DFT results

N_O in amorphous In-Ga oxide (In:Ga = 1:2) (host O site with Ga/In/In/Ga neighbours originally at 1.85/2.12/2.19/2.21 Å) was studied in r²SCAN (remark: a learned potential made the glass; not checked against measurements, and a related check on crystals missed; a single hole may be bound too weakly; one site in one model; a lower form of another sort isn't counted; the holes would rather be in the valence band), where its effective correlation energy U_eff equals -2.45 eV. A Ga-on-Al substitution in aluminium arsenide (electrically neutral, 1x10^20 defects/cc) was studied in r2SCAN + T-matrix and Boltzmann transport (remark: this method missed its lab check), where its average defect scattering rate of 0.5 THz phonons from mass contrast alone equals 0.0052 ns⁻¹, its average defect scattering rate of 1 THz phonons from mass contrast alone equals 0.10 ns⁻¹, its average defect scattering rate of 1.5 THz phonons from mass contrast alone equals 0.74 ns⁻¹, its average defect scattering rate of 2 THz phonons from mass contrast alone equals 4.7 ns⁻¹, its average defect scattering rate of 3 THz phonons from mass contrast alone equals 24 ns⁻¹ and its average defect scattering rate of 4 THz phonons from mass contrast alone equals 13 ns⁻¹. the gas-phase dissociative electron attachment e⁻ + 4-FC6H4NH2 → C6H4F⁻ (SMILES Fc1cc[c]cc1) + NH2 (parent molecule: 4-fluoroaniline) was studied in ωB97M-V//ωB97X-D3(BJ) (remark: not checked against measurements), where its minimum energy thermochemically required for the reaction at 0 K equals 3.13 eV. Within PBE0-D3(BJ)//ωB97X-D3(BJ), dissociative electron attachment to gas-phase Mn(O$_{2}$CH) giving O$_{2}$CH⁻ and Mn (remark: not checked against measurements) is found to have a minimum energy thermochemically required for the reaction at 0 K of 0.52 eV. Within r2SCAN+rVV10//rev-vdW-DF2, SiI$_{3}$OH on Si-terminated tetragonal MoSi$_{2}$(112) (remark: the same calculation in rev-vdW-DF2 missed its lab check) is found to have an adsorption energy E$_{ads}$ (negative = bound) of -0.89 eV and a ΔE$_{form}$ (ref. H$_{2}$O(g), SiH$_{4}$(g), HI(g), H$_{2}$(g)) of -3.85 eV. the gas-phase reaction AlH2(dmap) → AlH(dmap) + H (dmap: 1-dimethylamino-2-propoxide) was studied in optB88-vdW//PBE0-D3(BJ) (remark: not checked against measurements), where its 298 K enthalpy of reaction equals 361.3 kJ mol⁻¹. Within optB88-vdW//r2SCAN+rVV10, the reaction [C4H8O]H* + Ru(EtCp)2 → [C4H8O]Ru(EtCp)* + EtCpH (Ru(EtCp)2 = bis(ethylcyclopentadienyl)ruthenium) at a full inhibitor layer of butanal (bound by butanal + H* → C4H9O*; 3.0 per nm²), less one molecule per cell, on hydroxylated m-ZrO$_{2}$($\bar{1}$11), bridging OH coverage 4.5 nm⁻² (A = 1.33 nm² per cell) (remark: not checked against measurements) is found to have a ΔE$_{r}$ for forming the adsorbed products from the non-interacting reactants of 0.84 eV. Within transition-state theory on HSE06-D3(BJ)//r2SCAN+rVV10 with a CCSD(T) cluster correction, the etch step (*N)2(*NH)Si(OCH3) + H2O(g) → (*N)2Si(OCH3)(OH)···*NH2 (H2O adding across the Si-N back bond (to *NH)) on β-Si$_{3}$N$_{4}$(0001) with 6.0 × 10¹⁴ NH$_{2}$/cm² and 6.0 × 10¹⁴ NH/cm² (simulation cell of 1.50 nm²) (remark: r2SCAN+rVV10 missed its lab check on barriers) is found to have a log10 of the reaction rate per free site in s⁻¹ from the gas phase at 1 Torr and 25 °C of -26.1, a log10 of the reaction rate per free site in s⁻¹ from the gas phase at 1 Torr and 250 °C of -14.3, a log10 of the reaction rate per free site in s⁻¹ from the gas phase at 1 Torr and 600 °C of -7.9, a log10 of the elementary-step rate constant in s⁻¹ from the adsorbed state at T = 25 °C of -22.7, a log10 of the elementary-step rate constant in s⁻¹ from the adsorbed state at T = 250 °C of -8.1 and a log10 of the elementary-step rate constant in s⁻¹ from the adsorbed state at T = 600 °C of -0.3. Within DD-PBE0 on HSE06 geometries, an interstitial O atom in 4H-carborundum (4H polytype, charge +1, spin 1/2, about Cs symmetry, nucleus: Si with 1 O at 1.76 Å and 3 C at 1.83 to 1.86 Å, 2.55 Å from the atom with the most spin, mean of 2 alike) (remark: the isotropic part lacks core polarization) is found to have a ²⁹Si Fermi contact term of -23.4 MHz and an anisotropic HF interaction constant b for ²⁹Si (defined by A∥ = a + 2b) of -1.78 MHz. Within r2SCAN on r2SCAN+rVV10 geometries, an O atom (bonded to Ru) of intact adsorbed RuO4 on pristine W(110) (coverage 0.88 × 10¹⁴ cm⁻²) (remark: partly dissociated, with a bond stretched by over 18%; at best metastable, as a reacted form is lower; a charge-transfer final state, so the main line may lie higher) is found to have a Bader atomic charge q(O) in the core-hole final state, hole charge counted of -0.52 e and a Bader electrons gained by the adsorbate upon core-hole creation (overestimates the charge transfer) of 0.97. Within PBE0-D3(BJ)//ωB97X-D3(BJ), the product complex of the gas-phase reaction WF6 + Si(OH)(OSiH3)3 → W(OSi(OSiH3)3)F5 + HF (singlet; second reactant: a molecular model of a lone silanol; surface modeled: silica) (remark: not checked against measurements) is found to have an enthalpy relative to the separated reactants at 298 K of -44.1 kJ mol⁻¹. Within HSE06, interstitial Li in α-quartz GeO2 (P3121) (with the pure elements as reservoirs) (remark: a lower state may be missing; not checked against measurements) is found to have a formation energy for E$_{F}$ in the middle of the band gap of -3.12 eV, a thermodynamically stable charge state at E$_{F}$ = E$_{VBM}$ + E$_{g}$/2 of 1 e and a defect formation energy of the +1 charge state for E$_{F}$ at the valence band edge of -6.04 eV. Within r2SCAN on r2SCAN+rVV10 geometries, a C atom (bonded to H, O and 2 C) of intact adsorbed iPrOH on adsorbate-free Ge(100) with buckled Ge-Ge dimers in a p(2×2) arrangement (coverage 0.78 × 10¹⁴ cm⁻²) (remark: less sure, as electrons probably drifted into a level that the hole pulls down) is found to have a Bader atomic charge q(C) in the core-hole final state, hole charge counted of -0.65 e and a Bader electrons gained by the adsorbate upon core-hole creation (overestimates the charge transfer) of 0.20. gaseous ReO(OH) (name: hydroxooxorhenium) was studied in B2GP-PLYP-D3(BJ)//ωB97X-D3(BJ) (remark: the singlet is spin-contaminated, so the true gap is probably about twice this), where its E(singlet) − E(triplet) equals 0.29 eV. A Co-on-Si substitution in nickel monosilicide (Pnma) was studied in RPBE on r2SCAN geometries (remark: not checked against measurements), where its E$_{sol}$(Co), μ_Co = E$_{bulk}$(Co), μ_Si = E$_{bulk}$(Si) equals 1.61 eV. Within LAK on r2SCAN geometries, an O atom (of a hydroxyl; neighbours In at 2.17 Å (which has 6 O), In at 2.35 Å (6 O); H at 0.995 Å; 0.99 Å from the defect) at interstitial H (charge +1; as a hydroxyl; nearest metals In at 2.4 Å, In at 2.4 Å, In at 2.8 Å, In at 2.9 Å and In at 3.3 Å) in amorphous In2O3 (remark: such values missed their lab check; a learned potential made the glass) is found to have a ¹⁷O C_Q of -4.44 MHz and an asymmetry η$_{Q}$ of the quadrupole coupling tensor of 0.37. The etch reaction InF3(s) + 3 Hacac(g) → In(acac)3(g) + 3 HF(g) of InF$_{3}$(s) (R-3c) was studied in r2SCAN+rVV10, where its overall reaction energy, normalised to the number of atoms removed equals 1.98 eV. CNH* dissociation into NH* and C* on the Co/Si-terminated CoSi(100) surface was studied in RPBE//rev-vdW-DF2, where its transition-state energy relative to the adsorbed reactant equals 2.24 eV. An O atom (bonded to 1 In and 2 Ga; 3.98 Å from the defect) at interstitial H (charge -1; as a hydroxyl; nearest metals Ga at 2.4 Å, In at 2.8 Å, In at 2.9 Å, In at 3.1 Å and Ga at 3.1 Å) in amorphous phase of In-Ga-Zn-O with 3:2:1 cation stoichiometry was studied in HSE06 on r2SCAN geometries (remark: such values missed their lab check; a learned potential made the glass; metals trap two of the electrons, and in HSE06 such forms are almost never as stable as charge +1; includes a lasting rearrangement of the glass), where its ¹⁷O C_Q equals 6.38 MHz. Within r2SCAN+rVV10, monoclinic P21/c ZrO$_{2}$ with 6.25% cation-site La doping and 1.56% of O sites vacant for charge compensation (in-plane lattice fixed to the polar phase's (111) plane at +1% biaxial strain, most stable orientation of this phase, one Zr$_{30}$La$_{2}$O$_{63}$ special quasirandom structure) (remark: not checked against measurements) is found to have a shortest cell edge in the pseudocubic setting of 4.992 Å, a length of the middle pseudocubic axis of 5.141 Å and a longest edge of the pseudocubic cell of 5.340 Å. Within r²SCAN, an O atom (bonded to 1 In and 2 Ga; 3.28 Å from the defect) at interstitial H (charge +1; as a hydroxyl; nearest metals Zn at 2.3 Å, Zn at 2.4 Å, Ga at 2.5 Å, Ga at 2.8 Å and In at 3.2 Å) in amorphous InGaZnO4 (cooled at 270 K/ps) (remark: not checked against measurements; a learned potential made the glass; without the cell's charged background, about 0.2 eV higher per unit of positive charge; with the core hole its sign may differ) is found to have an O 1s binding energy shift without final-state effects, relative to the O average in the defect-free film of 0.68 eV and an initial-state chemical shift of the O 1s XPS binding energy from the same atom's defect-free value of 0.01 eV. the homogeneous gas-phase silylation step YCl$_{3}$ + SiH$_{4}$ → Y(SiH$_{3}$)Cl$_{2}$ + HCl was studied in PW6B95-D3(BJ)//ωB97X-D3(BJ) (remark: not checked against measurements; the saddle lies below the separated products), where its activation enthalpy at 298 K relative to the separated reactants on the singlet surface equals 157.4 kJ mol⁻¹. RuO$_{3}$* dissociation to RuO$_{2}$* + O* at the (10$\bar{1}$1) surface of ruthenium was studied in RPBE//rev-vdW-DF2 (remark: this method puts whole depositions too far uphill), where its ΔE of reaction with adsorbates at infinite separation equals -1.36 eV. V_O defect in the interface region of a-Al$_{2}$O$_{3}$ on a-InGaZnO$_{4}$ (with the Fermi level at the a-InGaZnO$_{4}$ VBM and O$_{2}$ molecules as reference state, 5.1 Å into a-Al$_{2}$O$_{3}$ from interface 1, 4 aluminum neighbors) was studied in r²SCAN (remark: one site in one model; not checked against measurements), where its formation energy of the +1 charge state equals 4.27 eV and its formation energy of the 0 charge state equals 6.77 eV.